DFT results

At the PET-OMAD-S (machine-learned potential) level, tetragonal indium aluminum antimonide InAl2Sb3 [#119] shows a modulus of rigidity (Hill average) of 24.99 GPa, a VRH Young's modulus of 63.67 GPa, an elastic stiffness coefficient c11 of 86.81 GPa, an elastic stiffness coefficient c12 of 19.04 GPa, an elastic stiffness coefficient c13 of 35.60 GPa and an elastic stiffness coefficient c33 of 68.13 GPa.

At the DFT-PBEsol level, monoclinic beryllium mercury zinc telluride BeHgZnTe3 [#8] shows a CBM effective mass of 0.09 m_e.

According to PET-OMat-S (machine-learned potential), Ru3Ge [Pm-3m] has a modulus of rigidity (Hill average) of 23.89 GPa, a VRH Young's modulus of 69.28 GPa, an elastic stiffness coefficient c11 of 251.9 GPa, an elastic stiffness coefficient c12 of 221.7 GPa and an elastic stiffness coefficient c44 of 32.47 GPa.

According to HSE06@PBE, tetragonal Hf5SiN8 [#82] has a computed bandgap of 2.7 eV.